Task: estimate the ωB97M-V//r2SCAN+rVV10 result for the ligand transfer F* + Al(NMe2)3 → NMe2* + AlF(NMe2)2, which hands NMe2 to the added Al atom (originally bonded to 5 F) on α-AlF3(01-12) carrying one AlF3 adspecies (A = 1.92 nm² per surface cell) (remark: not checked against measurements).
Answer: energy of the most strongly bound state found (relative to the separated reactants) -3.00 eV

Task: estimate the ωB97M-V//r2SCAN+rVV10 result for the ligand transfer F* + SiHCl(CH3)2 → Cl* + SiHF(CH3)2, which hands Cl to a top Ga atom (originally bonded to 6 F) on GaF3(01-12) (6-fold coordinated site) (A = 2.01 nm² per surface cell) (remark: not checked against measurements).
Answer: energy of the most strongly bound state found (relative to the separated reactants) -2.06 eV and reaction energy (from the most strongly bound state found to the separated products) 1.42 eV